Simulation summary

## CH3N(CH3)CH2CHN(CH3)CH3 adsorbate on the Co/Si-terminated CoSi2(110) facet
rev-vdW-DF2 results
net Bader charge on the adsorbate: -0.62 e
work function change on adsorption (one adsorbate per 1.21 nm²): -1.53 eV
highest harmonic wavenumber of the adsorbate: 3033 cm-1

## H2O(ads) on Br-precovered Mo(321) with an Br areal density of 6.3 × 10^14 cm⁻², 1.11 nm² cell
rev-vdW-DF2 results
net Bader charge on the adsorbate: -0.03 e
work function change on adsorption: -0.12 eV
highest harmonic wavenumber of the adsorbate: 3559 cm-1